DFT results

rev-vdW-DF2 run on As₄SeO₇ (space group P-1) finished: harmonic average of the effective mass of holes over crystal directions = 1.743 m0